Calculated properties

compound  symmetry  system  theory  remark  isotropic hyperfine parameter a(⁶⁹Ga) [MHz]  axial hyperfine coupling constant b of ⁶⁹Ga (with A∥ = a + 2b) [MHz]
beta-Ga2O3  C2/m  Ni on Ga's site, charge 0, spin 1/2, on the Ga site with 6 O at a mean 2.00 Å, about C1 symmetry, nucleus: Ga with 6 O at 1.90 to 2.12 Å, 3.04 Å from the atom with the most spin  PBEsol on HSE06 geometries  the isotropic part lacks core polarization  -16.0  -0.85
gallium nitride (GaN)  -  substitutional F impurity at the N site, charge +1, spin 1/2, about Cs symmetry, nucleus: Ga with 3 N at 1.90 to 1.91 Å and 1 F at 2.07 Å, 3.44 Å from the atom with the most spin, mean of 2 alike  DD-PBE0 on HSE06 geometries  this charge is never the stable one; the isotropic part lacks core polarization  63.2  9.40
IGZO (InGaZnO4)  P2/m  H-Zn pair (H_i–Zn_Ga), Ga and Zn ordered in rows, charge +1, spin 1/2, about C1 symmetry, nucleus: Ga with 5 O at 1.85 to 2.14 Å, 1.94 Å from the atom with the most spin  DD-PBE0 on HSE06 geometries  the isotropic part lacks core polarization  -67.1  0.98